Compound	Space group	System	Theory	Remark	Result
Ge3SSeTe	Cm	-	PBE	-	b lattice parameter 4.016 Å; unit cell dimension c 9.801 Å; crystal density 5.172 g/cm3; average nearest-neighbour interatomic distance 2.622 Å; β (conventional cell) 92.55 °; shortest interatomic contact 2.503 Å
Bi2Sb4Te9	P1, triclinic	Br substitutional on Te (BrTe) (site 3 of 9), 1/18 substitution	r2SCAN+D3(BJ)	doubtful	b lattice parameter 10.60 Å; unit cell dimension c 11.44 Å